Si: the Si(001) surface with 3 N and 2 H added, structure c21138 was studied in PBEsol, where its energy difference ΔE with respect to the starting configuration equals -2.85 eV.